Simulation summary

Formula & System & Functional & Remark & Result \\
\hline
a-InGaZnO (In:Ga:Zn = 1:3:2) & Zn atom (bonded to 5 O; 2.73 Å from the defect) at an O vacancy holding one H (charge -1; as H on metal; the missing O was bonded to 1 In and 3 Ga; nearest metals Ga at 1.8 Å, Ga at 2.2 Å, In at 2.2 Å, Ga at 2.4 Å and Ga at 3.0 Å) & LAK on r2SCAN geometries & such values missed their lab check; a learned potential made the glass; metals trap two of the electrons, and in HSE06 such forms are almost never as stable as charge +1; includes a lasting rearrangement of the glass & quadrupole coupling C_Q of ⁶⁷Zn -20.7 MHz \\
[Zr(SO3)(OH)2(H2O)4] dissolved in water & dodecahedral, singlet, ligand bound by 2 O; ligand, in any protonation state: sulfite & ωB97M-V/SMD//B3LYP-D4 with 12 explicit outer waters & - & total intrinsic atomic orbital charge on the outer waters 0.09 e \\
O at an interstitial site in amorphous In-Ga-Zn oxide (In:Ga:Zn = 2:1:3 at. ratio) & at a site where it rests at charge 0 as a peroxide ion, with O bonded to Zn at 2.14 Å, In at 2.27 Å, In at 2.34 Å, and O bonded to Zn at 2.06 Å, Zn at 2.07 Å, Ga at 2.23 Å, Fermi level at the conduction band minimum, against ½O2 & HSE06 & a learned potential made the glass; not checked against measurements, and a related check on crystals missed; one site in one model; includes a lasting rearrangement of the glass & formation energy (charge -2) -0.28 eV \\
unimolecular gas-phase decomposition of Cu(N2) to Cu + N2 & - & r2SCAN-D4//ωB97X-D3(BJ) & not checked against measurements & bond dissociation energy at 0 K 0.02 eV \\
a Si vacancy near the interface of Si3N4 on Si(001) & 5.5 Å into the Si from interface 2, at a site bonded to 4 Si & HSE06 & one site in one model; one charge is only metastable; this method missed its lab check & vertical level above valence band of Si (charge -1 to -2) 1.52 eV; relaxation energy after the vertical transition (charge -1 to -2) 0.22 eV; vertical level above valence band of Si (charge -2 to -1) 0.93 eV; relaxation energy after the vertical transition (charge -2 to -1) 0.37 eV; mass-weighted displacement ΔQ between the charge states (-1/-2) 3.9 amu^½ Å \\
gas-phase dissociative electron attachment e⁻ + Ru(allyl)I → RuI + allyl⁻ & - & PBE0-D3(BJ)//ωB97X-D3(BJ) & not checked against measurements & thermochemical threshold energy at 0 K 2.73 eV \\
S substituting for Co at the coincidence interface of Si-terminated CoSi2(111) with Ti(0001) & A = 0.86 nm² per solute, coincidence lattice of 7:12 surface meshes, azimuthal rotation 10.9°, Ti strained by -2.2% and -2.2% & PBEsol & the same calculation in r2SCAN missed its lab check; an idealized interface, with no sites tried inside the Ti; the partner has distorted; the fracture surfaces are metastable; a lower, rearranged form isn't counted; the interface was relaxed in a higher electronic state; the conductor would break within itself first & Rice-Wang change in the work of separation per solute atom (negative if embrittling) (solute on the CoSi2 fracture surface) -1.90 eV \\
gas-phase dissociative ionization e⁻ + ZrCl3(StBu) → ZrCl2(StBu)⁺ + Cl + 2 e⁻ & - & r2SCAN-D4//ωB97X-D3(BJ) & not checked against measurements & thermochemical threshold energy at 0 K 11.56 eV \\
Mo substituting for one Co atom at a depth of 0.9 Å in Co/Si-terminated CoSi(100) & - & RPBE on rescaled rev-vdW-DF2 geometries & the same calculation in rev-vdW-DF2 missed its lab check on pure metals & segregation energy (from the like site 4.3 Å deep, negative if this site is favored) -0.78 eV \\
bond-breaking step CH3OH* → CH3O* + hydrogen adatom on molybdenum (110) with a preadsorbed CH2CHCH2 density of 2.7 nm⁻² & simulation cell of 1.12 nm² in the surface plane & harmonic transition-state theory on rev-vdW-DF2 & this method missed its lab check on clean surfaces' barriers & log10 of the forward rate constant in s⁻¹ (200 °C) 11.9; log10 of the forward rate constant in s⁻¹ (300 °C) 12.1; log10 of the forward rate constant in s⁻¹ (400 °C) 12.3; log10 of the backward rate constant in s⁻¹ (300 °C, per site at unit coverages) -1.9 \\
amorphous InGaZnO4 cooled from the melt at 270 K/ps & O atom (bonded to 1 In, 2 Ga and 1 Zn; 3.00 Å from the defect) at interstitial H (charge -1; as H on metal; nearest metals Ga at 1.6 Å, Zn at 3.0 Å, In at 3.0 Å, Zn at 3.1 Å and Ga at 3.2 Å) & HSE06 on r2SCAN geometries & such values missed their lab check; a learned potential made the glass; usually not the lowest form at this charge; includes a lasting rearrangement of the glass & quadrupole coupling C_Q of ¹⁷O -2.51 MHz \\
atomic O on the ferromagnetic Co(0001) surface & 2.1 O atoms/nm², most stable site & rev-vdW-DF2 & - & vibrational frequency of O in the fixed host (lowest of three modes) 370 cm⁻¹; vibrational frequency of O in the fixed host (middle of three modes) 371 cm⁻¹; vibrational frequency of O in the fixed host (highest of three modes) 484 cm⁻¹ \\
bare Ge(001)-2×1 surface & reaction P (adatom) + Ge (top layer) → P (top layer) + Ge (adatom) (incorporation of an adatom), 2.56 nm² slab cell & RPBE//r2SCAN+rVV10 & not checked against measurements & incorporation energy (negative if favourable) -0.36 eV \\
4H-SiC & interstitial B atom (B_i), 4H structure, charge state +3, defect density 1e20 cm^-3, orientationally averaged, electron-phonon scattering not included & PBEsol (partly with r2SCAN force constants) + T-matrix and Boltzmann transport & the same calculation in r2SCAN missed its lab check on dopants that give free carriers; the defect's scattering is probably a little low; from a small supercell, whose images affect the defect strongly & lattice thermal conductivity at 300 K (with only the defect's force-constant change, as if it had no mass) 318 W/(m K) \\
Ge–Si bond cleavage in GeH2(SiH3)-SiH3 (a cluster model of SiGe) by H2F3⁻ in aqueous solution & reactants plus 3 explicit H2O, etchant conc. 1 M, direct non-adduct route & PBE0-D3(BJ)/SMD//B3LYP-D4 & this method missed its lab check & Gibbs energy of the reactant complex relative to the separated reactants (25 °C) 32.2 kJ/mol; Gibbs energy of the transition state relative to the separated reactants (Ge-F forms, Ge-Si breaks and 2 H transfers, 25 °C) 172.2 kJ/mol; Gibbs energy of the product complex relative to the separated reactants (25 °C) 44.5 kJ/mol \\
a-InGaZnO (In:Ga:Zn = 2:2:1) & Ga atom (bonded to 4 O; 2.29 Å from the defect) at interstitial H (charge +1; as a hydroxyl; nearest metals Ga at 2.3 Å, Ga at 2.3 Å, Zn at 2.4 Å, Zn at 2.5 Å and In at 2.6 Å) & r2SCAN & such values missed their lab check; a learned potential made the glass; includes a lasting rearrangement of the glass & quadrupole coupling C_Q of ⁷¹Ga 24.6 MHz; field-gradient asymmetry η 0.45 \\
reaction 16 TiAl(s) + Al(CH3)3(g) → 17/2 TiAl2(s) + 9/2 TiH2(s) + 3 TiC(s) & - & RPBE//rev-vdW-DF2 & this method missed its lab check, putting depositions too far uphill & electronic reaction energy -6.41 eV; reaction free energy with each gas at 1 bar (200 °C) -5.00 eV; reaction free energy with each gas at 1 bar (300 °C) -4.59 eV; reaction free energy with each gas at 1 bar (400 °C) -4.20 eV \\
Ca adatom on free-standing 1L 1H-MoS2 with a MoS6 nanopore (one Mo and all six S bonded to it absent) & - & HSE06+rVV10 on r2SCAN+rVV10 geometries & not checked against measurements; the empty opening is metastable; leaving the opening costs more & barrier to pass through the sheet from where it lands 0.54 eV \\
a-SiO2 (4.1 Si-CH3/nm²) & etch step (*O)3Si(CH3) + HF(g) + NH3(g) → (*O)2SiF(CH3) + *OH + NH3(g) (HF breaking the Si-O back bond, with NH3 as the proton's relay), Si center with bond distances of 1.62, 1.64 and 1.67 Å to O and 1.85 Å to C before reaction, 1.62 Å bond cleaved, 1.45 nm² simulation cell & rev-vdW-DF2//r2SCAN+rVV10 & not checked against measurements; a better way to the gas may need less; may include the release of crowding strain; one patch of a glass that a learned potential made; one site of one small amorphous model & desorption energy of the gaseous product 0.52 eV \\
P on Sb's site in free-standing monolayer antimonene (buckled honeycomb) & - & r2SCAN+rVV10 & - & most stable charge with Fermi level in mid gap 0.00 e \\
the Nb adatom on Al-terminated D022 Al3Nb(110) & ideal cut, lowest-energy termination & r2SCAN + transition-state theory with r2SCAN vibrations & this method missed its lab check on pure metals' adatoms; its lowest form is Nb on Al's site plus Al adatom; may include the magnetism of the slab's underside; uses lower magnetic states in which it wasn't relaxed & log10 of the defect's own diffusion coefficient in cm²/s at 300 °C (across [-110]) -15.0; log10 of the surface mass-transport diffusivity δD in cm³/s at 100 °C (across [-110], stoichiometric crystal) -58.3; log10 of the surface mass-transport diffusivity δD in cm³/s at 300 °C (across [-110], stoichiometric crystal) -40.9; log10 of the surface mass-transport diffusivity δD in cm³/s at 400 °C (across [-110], stoichiometric crystal) -36.1 \\
the gas-phase reaction Si(NCO)(OMe)3 → Si(OMe)3 + NCO & - & a collision-limit estimate on r2SCAN-D4//PBE0-D3(BJ) & not checked against measurements & log10 of an upper bound on the high-pressure rate constant in s⁻¹ (200 °C) -38.1; log10 of an upper bound on the high-pressure rate constant in s⁻¹ (300 °C) -28.3; log10 of an upper bound on the high-pressure rate constant in s⁻¹ (400 °C) -21.3 \\
Al/Ce co-doped HfO2 (12.5/6.25 cat.%, antipolar o-phase, Pbca) with 3.12% of its O sites vacant for charge balance & zero external stress, random alloy modelled by one Hf26Al4Ce2O62 SQS & r2SCAN & not checked against measurements & energy relative to the polar Pca21 phase -5.6 meV per formula unit \\
Si(111), with one F on each top Si atom & etch step (*Si)2SiF2 + F2(g) → (*Si)SiF3 + *SiF (F2 breaking the Si-Si back bond; once the site has reacted with 1 F2), 1.15 nm² cell & HSE06-D3(BJ)//r2SCAN+rVV10 & not checked against measurements; a ligand bridges two atoms, which the equation doesn't show; an adsorbed atom starts beneath the surface; other bonds change too & reaction energy (from the separated reactants to the product) -6.01 eV \\
an isolated pair of neutral Ca and Kr atoms & lowest electronic state found, relative to the separate atoms & scalar-relativistic LDA & not checked against measurements & interaction energy (0.6 Å apart) 741.9 eV; interaction energy (0.7 Å apart) 463.9 eV; interaction energy (0.8 Å apart) 304.2 eV; interaction energy (0.9 Å apart) 202.4 eV; interaction energy (1 Å apart) 135.7 eV; interaction energy (1.1 Å apart) 92.47 eV \\
Ta(C2H5)Cl4* → Ta(C2H4)Cl4* + H* on the Al-terminated Al3Ta(110) surface & - & r2SCAN+rVV10//rev-vdW-DF2 & the same calculation in rev-vdW-DF2 missed its lab check; the barrier may be too low, as DFT didn't follow the whole path & activation barrier from the adsorbed reactant 0.81 eV \\
an isolated pair of neutral Co and Nb atoms & lowest electronic state found, relative to the separate atoms & scalar-relativistic r2SCAN & not checked against measurements & interaction energy (0.6 Å apart) 984.3 eV; interaction energy (0.7 Å apart) 530.7 eV; interaction energy (0.8 Å apart) 292.6 eV \\
reaction Ti(CH3CH(CH3)O)* + H* → Ti* + CH3CH(CH3)OH* on N/Ti-terminated TiN(100) & - & rev-vdW-DF2 & this method puts whole depositions too far uphill & reaction energy (each species adsorbed separately) 1.39 eV \\
C vacancy near the SiO2-covered polar faces of 4H-SiC & 3.1 Å inside 4H-SiC from interface 2, where its C face (000-1) meets SiO2, site bonded to 4 Si & TASK & one site in one model; the carrier is trapped on other atoms nearby; the same calculation in HSE06 missed its lab check & effective correlation energy U (charge +1) -0.28 eV; effective correlation energy U (charge 0) 1.69 eV; effective correlation energy U (charge -1) 0.13 eV \\
uncovered TiN(100) compared with amorphous SiO2 having an OH density of 4.1 nm⁻² & initial uptake of MoOF4 after the inhibitor butanethiol (100 Pa; a full layer wherever it stays), precursor partial pressure 10 Pa & transition-state theory on rev-vdW-DF2//r2SCAN+rVV10 (no better than guessing on published processes) & this method missed its lab check on sticking probabilities; first steps on ideal surfaces, not a film's selectivity; one patch of a glass that a learned potential made; the slab has a lower form; this approach missed its lab check on selectivity; uptake on TiN(100) is rough & log10 of the uptake rate on TiN(100) over that on SiO2 (250 °C) -13.7; log10 of the uptake rate on TiN(100) over that on SiO2 (400 °C) -10.7 \\
gaseous BH2(NMe2) & name: (dimethylamino)borane & ωB97M-V without VV10//ωB97X-D3(BJ) & not checked against measurements & mean static electronic polarizability 7.65 Å³ \\
Si-doped antipolar orthorhombic Pbca HfO2 with 6.25% of the cation sites occupied by Si & epitaxially strained to the (001) plane of the polar phase at +2% biaxial strain, in its own lowest-energy orientation, single Hf30Si2O64 SQS & r2SCAN & not checked against measurements & energy relative to the monoclinic film 121.3 meV per formula unit \\